DFT results

[DFT (r2SCAN)] ScInAl2N4 (space group P2/m), at 6 GPa: average volume per atom = 9.9 Å^3/atom